DFT results

crystal & system & method & remark & result \\
\hline
α-cristobalite SiO2(101) with 4.9 single silanols per nm² & reaction Ge-O-H* + SiH3(NiPr2) → Ge-O-SiH3* + HNiPr2 (next cycle's ligand exchange; following O-H* + GeCl4 → O-GeCl3* + HCl and then O-GeCl3* + H2O → O-GeCl2(OH)* + HCl and then O-GeCl2(OH)* + H2O → O-GeCl(OH)2* + HCl and then O-GeCl(OH)2* + H2O → O-Ge(OH)3* + HCl; the grafted Ge is bonded to one O of the surface), 1.63 nm² cell & HSE06-D3(BJ)//r2SCAN+rVV10 & the saddle covers only a later part of the step & calculated energy gap of the thin slab including surface states at the reaction's saddle point 6.42 eV \\
Si(100)-(2×1):H (one H per dimer atom) & reaction Si-H* + Si(NMe2)4 → Si-Si(NMe2)3* + HNMe2 (ligand exchange on a hydrogen-ended surface), cell area 1.18 nm² & HSE06-D3(BJ)//r2SCAN+rVV10 & its k-points omit Γ, so the gap may be too wide & calculated HOMO–LUMO gap of the thin slab before reaction (including surface states) 2.12 eV; highest occupied orbital energy E$_{HOMO}$ of the unreacted slab (vacuum level at zero) -5.50 eV; position of the initial slab's lowest empty electronic state relative to E$_{vac}$ -3.38 eV; calculated thin-slab E$_g$ including surface states after reaction and desorption of any gaseous byproduct 2.12 eV; highest occupied level of the slab relative to the vacuum level after the reaction and removal of any gaseous product -4.98 eV; slab LUMO energy relative to vacuum after the reaction step (any gaseous product removed) -2.86 eV \\
chlorinated α-Al$_2$O$_3$(0001) surface: 5.1 terminal Cl per nm², 5.1 bridging OH per nm² & reaction O-H* + HfCl4 → O-HfCl3* + HCl (first ligand exchange), cell area 1.37 nm² & HSE06-D3(BJ)//r2SCAN+rVV10 & - & calculated HOMO–LUMO gap of the thin slab before reaction (including surface states) 6.88 eV; highest occupied orbital energy E$_{HOMO}$ of the unreacted slab (vacuum level at zero) -9.46 eV; position of the initial slab's lowest empty electronic state relative to E$_{vac}$ -2.58 eV; calculated thin-slab E$_g$ including surface states after reaction and desorption of any gaseous byproduct 4.97 eV; highest occupied level of the slab relative to the vacuum level after the reaction and removal of any gaseous product -8.57 eV; slab LUMO energy relative to vacuum after the reaction step (any gaseous product removed) -3.59 eV \\
(2×1)-reconstructed Si$_{0.5}$Ge$_{0.5}$(100) surface with each dimer atom terminated by one chlorine atom & etch step (*Si)GeCl3 + *Si-Cl → *Si-*Si + GeCl4(g), where the two that stay were already bonded before the step (GeCl4 leaving, with a neighbour's Cl; once the site has reacted with 2 HCl), four-coordinate Ge site, Ge-Cl = 2.15/2.16/2.16 Å and Ge-Si = 2.45 Å in the initial state, 2.45 Å bond dissociates, 1.22 nm² periodic cell & HSE06-D3(BJ)//r2SCAN+rVV10 & includes the strain of a crowded layer; its electronic state is in doubt; its k-points omit Γ, so the gap may be too wide; one random arrangement of the alloy; the saddle covers only part of the step & calculated E$_{gap}$ (thin slab, incl. surface states, TS) 0.30 eV \\
a-Si$_3$N$_4$ (4.3 F nm⁻², 4.3 NH nm⁻²) & etch step (*N)SiF3 + CF4(g) → *N(CF3) + SiF4(g) (CF4 breaking the last Si-N back bond; once the site has reacted with 2 HF), four-coordinate Si site, Si-F = 1.57/1.58/1.58 Å and Si-N = 1.67 Å in the initial state, 1.67 Å bond dissociates, 1.16 nm² periodic cell & r2SCAN+rVV10 & one patch of a glass that a learned potential made; one site of one small amorphous model; the surface is metastable, as it has a lower form & calculated HOMO–LUMO gap of the thin slab before the step, including surface states 4.21 eV \\